With r²SCAN molecular dynamics, we obtain for the recoil ejection of TiH from the surface of initially clean TiN(100) with 1.4 H atoms added per nm² (8.95 eV of recoil energy imparted along the outward normal to the entire TiH moiety, attached via 5 Ti–N bonds with its Ti lying 1.75 Å beneath the topmost atom, 0.71 nm² simulation cell, 0 K, single run) a magnetic moment within the TiH's atomic spheres (at 119.8 fs) of 2.06 μB and a magnetic moment within the TiH's atomic spheres (at 157.3 fs) of 2.07 μB.